DFT results

r²SCAN+D4 predicts that CdCu3GaMg [P6_3mc, #186] (remark: doubtful: it includes the strain energy of another functional's geometry) has an energy of mixing from Mg2Cu3Ga and Cd2Cu3Ga in the P63/mmc structure of -17.14 meV/atom.